Calculated properties

Within TASK on r2SCAN+rVV10 geometries, tetragonal (P4mm) BaTiO3(001) sandwiched between short-circuited Pt(001) electrodes (monodomain ferroelectric of 17 cation planes with TiO2 terminations, biaxially strained by -1%, fcc platinum epitaxially strained to it, atomically sharp interfaces) (remark: the same calculation in HSE06 missed its lab check; sensitive to the k-mesh; carriers spilled into the film in r2SCAN+rVV10, so barriers and fields reflect a pinned band edge, not the interface) is found to have an electron barrier height for polarization directed away from the interface of 0.60 eV, an n-type Schottky barrier with polarisation pointing towards the interface of -0.32 eV, a Φp (P pointing away from the interface) of 2.04 eV and a depth of the valence-band maximum below the electrode Fermi level (P toward the interface) of 2.96 eV.